{"formula": "CuGa₃P₂Se₂", "sg": "P4̄m2", "xc": "PBEsol", "lowest optical phonon at the zone centre (negative if imaginary) [cm⁻¹]": 56.82}
{"formula": "Ta6C5", "sg": "C2/m", "xc": "PBEsol", "lowest optical phonon at the zone centre (negative if imaginary) [cm⁻¹]": 124.2}